Computed values

[DD-PBE0] (O2)_i in a-InGaZnO4, average over sites adjacent to voids (remark: a learned potential made the glass; not checked against measurements, and a related check on crystals missed): transition level ε(-2/0) measured down from the CBM = 1.00 eV, transition level ε(-1/0) measured down from the CBM = 1.18 eV, transition level ε(-2/-1) measured down from the CBM = 0.81 eV